DFT results

Sc3AlN4 (Pm-3m), +1.5% biaxial strain in the (001) plane | HSE06 hybrid DFT | volume 11.0 Å³ per atom
RbCN (Pmmn) | GGA-PBEsol | volume 25.6 Å³ per atom